monoclinic La2Cu2Te3Se (space group P21), pair: Se Te by a learned potential, in random cells that it relaxed and DFT didn't → MLIP ordering energy (MLIP-relaxed cells, no DFT relaxation) 17 meV per atom